DFT results

DFT (r2SCAN) run on cubic MoNaK2F6 [Fm-3m] finished: crystal density = 3.39 g/cm3, formation energy ΔE_cp relative to the most competing phases = 7 meV atom⁻¹, cohesive energy E_c = 4.30 eV atom⁻¹; vs experimental value: density = 3.2 g/cm³ (elpasolite, powder)
DFT (r2SCAN) run on tetragonal Mn4Rb3F12 [P4/mmm] finished: crystal density = 4.11 g/cm3, formation energy ΔE_cp relative to the most competing phases = 19 meV atom⁻¹, cohesive energy E_c = 4.32 eV atom⁻¹, total DOS at the Fermi energy = 0.11 per eV per atom
r2SCAN+rVV10 run on UNbO4Cl2 [P-1] finished: crystal density = 5.03 g/cm3, formation energy ΔE_cp relative to the most competing phases = 3 meV atom⁻¹, cohesive energy E_c = 6.17 eV atom⁻¹
DFT (r2SCAN) run on Mg5Ni2O8 [Immm] finished: crystal density = 4.24 g/cm3, cohesive energy E_c = 5.07 eV atom⁻¹
r2SCAN+rVV10 run on trigonal VTiI6 [P-31m] finished: crystal density = 5.03 g/cm3, formation energy ΔE_cp relative to the most competing phases = -10 meV atom⁻¹, cohesive energy E_c = 3.18 eV atom⁻¹
DFT (r2SCAN) run on orthorhombic Ga2NiCe [Cmmm] finished: crystal density = 7.47 g/cm3, formation energy ΔE_cp relative to the most competing phases = -9 meV atom⁻¹, cohesive energy E_c = 4.22 eV atom⁻¹, total DOS at the Fermi energy = 0.95 per eV per atom
r2SCAN+rVV10 run on TiFeRu4Sn2 [I41/amd] finished: crystal density = 10.39 g/cm3, formation energy ΔE_cp relative to the most competing phases = 5 meV atom⁻¹, cohesive energy E_c = 5.84 eV atom⁻¹, total DOS at the Fermi energy = 0.23 per eV per atom
r2SCAN+rVV10 run on orthorhombic GaCd2AgS4 [Pmn2_1] finished: crystal density = 4.76 g/cm3, formation energy ΔE_cp relative to the most competing phases = 0 meV atom⁻¹, cohesive energy E_c = 3.35 eV atom⁻¹; vs experimental value: density = 4.7557 g/cm³ (orthorhombic, X-ray density)